Simulation summary

(314̄0) ruthenium grain boundary; r²SCAN; boundary energy 1.94 J/m²; excess volume 0.315 Å; specific resistance 0.714 fΩ m²
adsorbed oxygen on a single-layer W skin on Mo(110) (slab strained by -2%); r2SCAN (our DFT code, four layers); O adsorption energy at 1/4 ML -4.22 eV; O adsorption energy from 1/4 to 1/2 ML -4.16 eV
Σ9(114) copper grain boundary containing an interstitial oxygen impurity at position 1; PET-MAD (a learned potential, grain ang: 16, relaxed ang: 11); segregation energy per defect -0.35 eV; boundary energy 0.46 J/m²; excess volume 0.370 Å
As hopping along Si²⁺-O-Si⁴⁺ at a Si(001)/SiO2 interface, model A (across 21: Si-O-Si 148°); r2SCAN (VASP, relaxed, repeats: 2x1x1, spin orbit: False); migration barrier 0.96 eV
O/Rh(111) at -2% strain after exposure to 100 L of O₂ at 300 K; the mean of r2SCAN and BEEF-vdW; adsorption energy of the last O atoms -1.26 eV; mean O adsorption energy -1.66 eV
HF reaction at F₂Si in the hydrogen-capped cyclic Si₂O₂ cluster; CCSD(T) (PySCF, jul-cc-pV(D+d)Z); barrier 0.441 eV; reaction energy -1.566 eV
oxygen on the (110) face of niobium after a 10-langmuir dose of O₂ at 450 K; kinetic Monte Carlo on the mean of r2SCAN and BEEF-vdW; oxygen coverage 0.51 ML
platinum jump along the Si²⁺–O–Si⁴⁺ bridge at the +2.0% strained SiO₂/Si(110) interface (model D, across 30, Si–O–Si angle of 163°); HSE06 (VASP, on a learned potential's structure, cutoff ev: 600, fock grid: Normal, mesh: 2); formation energy relative to the atom in crystalline Si 2.06 eV
O/Cu(111) system at an applied strain of +3%; r2SCAN (VASP, four layers); O adsorption energy at 1/4 ML -1.85 eV; O adsorption energy from 1/4 to 1/2 ML -0.61 eV
O₂ on monolayer rhodium supported on iridium (111) with 3/4 monolayer of adsorbed oxygen; r2SCAN (our DFT code); O2 dissociation barrier 1.04 eV; O2 dissociative adsorption energy -1.77 eV; work function before O2 arrives 6.65 eV
Si jump along O-Si⁴⁺-O around site 18 (Si-O-Si bond angles of 144° and 154°) in Si(001)/SiO₂ interface model A strained by +0.7%; HSE06 (CP2K, on relaxed structures); migration barrier 1.90 eV
O-covered Ru–Rh–Ru(0001) surface under a strain of -2%; BEEF-vdW (VASP, free layers: 2, k points: 12, layers: 4); O adsorption energy at 1/4 ML -2.66 eV
AlF insertion step at the H₃Si–SiH₂OH bond; CCSD(T) (PySCF, basis: cc-pV(T+d)Z); reaction energy -45.61 kJ/mol
Ru (101̄1) grain boundary with S at interstitial site 1; r2SCAN (CP2K, on a learned potential's structure, mesh ang: 28, transmission mesh ang: 130); specific resistance 0.712 fΩ m²
surface oxygen on a monolayer Rh film on Pt(111) after 300 × 10⁻⁶ Torr·s of O₂ at 600 K; kinetic Monte Carlo on PET-MAD (a learned potential); oxygen coverage 0.85 ML
a Σ5(310) grain boundary in Mo; LDA (CP2K, unrelaxed, basis: double-ζ polarised, grid ry: 600, mesh ang: 28, reach ang: 12, transmission mesh ang: 130); specific resistance 0.653 fΩ m²
second variant of the Σ11(332) rhodium grain boundary with carbon in interstice 1, hydrogen in interstice 2, the host atom at the large-volume site replaced by sulfur and the one at the small-volume site by carbon; r2SCAN (our DFT code, on a learned potential's structure, coarse mesh); segregation energy per defect -0.35 eV; boundary energy 0.81 J/m²
Σ3 (110) twist boundary in copper with sulfur replacing the host atom at the compressed site; PET-MAD (a learned potential); segregation energy per defect -0.59 eV; excess volume 0.691 Å
Sb substituting for Si in atomic plane 1 of the interface between amorphous Ti₀.₅₀(Si,Ge)0.50 and Si₀.₅Ge₀.₅ (site 2, coordinated by 2 Ge and 2 Si, sample 11); HSE06 with spin–orbit coupling; segregation energy from the bulk -1.12 eV; shift of the electron barrier -0.550 eV
Sb_Si at the a-Pt₀.₅₀Si₀.₅₀/Si contact (plane 1, site 1, 4 Si neighbours, sample 1); HSE06 with spin–orbit coupling; segregation energy from the bulk -1.08 eV; shift of the electron barrier -0.355 eV
Al_Si on the film side of the a-Ti₀.₆₂Si₀.₃₈/Si contact (sample 2, site 6, coordinated by 9 Ti); HSE06 with spin–orbit coupling; segregation energy from the bulk -0.4 eV; shift of the electron barrier 0.027 eV
amorphous Ti₀.₃₃(Si,Ge)0.67 contact to Si₀.₅Ge₀.₅ with Si replaced by B at film site 7 (sample 4, neighbouring atoms 4 Ti, 2 Ge and 2 Si); HSE06 with spin–orbit coupling; segregation energy from the bulk -0.68 eV; shift of the electron barrier 0.001 eV
Si⁰→Si²⁺→O migration step of Sb in the Si(110)/SiO₂ interface structure (entry 66 of model A, with Si–Si = 2.34 Å and ∠(Si–O–Si) = 151°); r2SCAN (VASP, relaxed, arrangements: 3, test path: True); migration barrier 1.02 eV
atomic oxygen on the Rh monolayer supported on Os/Re(0001); the mean of r2SCAN and BEEF-vdW; O adsorption energy at 1/4 ML -1.97 eV; change in work function at 1/4 ML 0.59 eV; energy of swapping the top two layers under oxygen 0.043 eV/atom
O adsorbed on monolayer Pd on Rh/Ir(111) under +1% strain; r2SCAN (VASP, four layers); O adsorption energy at 1/4 ML -1.19 eV; upright O vibration at 1/4 ML 456 cm⁻¹
boron diffusion via the Si⁰–Si²⁺–O pathway at the SiO₂/Si(110) interface (model E, entry 30, d(Si–Si) = 2.35 Å, ∠Si–O–Si = 138°, charge q = +1); HSE06 (VASP, on a learned potential's structure, mesh: 2); energy change in the hop -1.73 eV
S hop along Si⁴⁺–O–Al_Si in -2.1%-strained a-SiO₂ (Al substituted for Si⁴⁺, structure A, site 3, θ(Si–O–Si) = 123°, charge state -1); HSE06 (VASP, on a learned potential's structure); energy change in the hop 0.210 eV
oxygen on the (0001) face of zirconium after a 30-langmuir dose of O₂ at 400 K; kinetic Monte Carlo on the mean of r2SCAN and BEEF-vdW (remark: a bulk oxide is more stable); oxygen coverage 0.83 ML
Ru GB (112̄3) (int. C at position 1, int. S at position 2, loose-site vacancy, sub. C at the tight site); r²SCAN; excess volume 1.43 Å; specific resistance 1.087 fΩ m²
Mo Σ3(112) GB with two O interstitials (sites 1 and 3); r2SCAN (CP2K, on a learned potential's structure, mesh ang: 28, transmission mesh ang: 130); specific resistance 2.825 fΩ m²
O₂ on a Pt monolayer on Ir(111) with 3/8 ML of preadsorbed O away from the pair; the mean of r2SCAN and BEEF-vdW; O2 dissociation barrier 0.83 eV; O2 dissociative adsorption energy 0.54 eV
O/Al/Mg/Al(111); the mean of r2SCAN and BEEF-vdW (remark: a layer is far from its own lattice); O adsorption energy at 1/4 ML -4.35 eV; energy of swapping the top two layers under oxygen 0.049 eV/atom